[PBEsol] ordered Mg0.2Hg0.8Te (I-4m2, #119), sheared by +0.75% between the [110] and [001] axes: mean distance to the closest neighbouring atom = 2.810 Å, shortest bond length from Mg to its first coordination sphere = 2.787 Å, maximum distance from Mg to its first-shell neighbors = 2.791 Å